1. (101)-oriented α-cristobalite SiO2 with a single-silanol surface concentration of 4.9 × 10¹⁴ cm⁻², S atom (in C2H7HfO2S; bonded to H and Hf; accepting an H bond from O) of the adsorbed product of the step O-Hf(OMe)3* + H2S → O-Hf(OMe)2(SH)* + MeOH (earlier: Hf(OMe)4 monomer binds at O-H and loses OMe as MeOH), areal coverage of 0.61 per square nanometer: r²SCAN on r²SCAN+rVV10 geometries (remark: the product may have lower forms) atoms-in-molecules (AIM) charge on S in the ground state -0.59 e, atoms-in-molecules (AIM) charge on S with the core vacancy present and its charge counted -0.30 e, increase in the adsorbate's Bader electron population with the core hole (an overestimate of the charge transfer) 0.14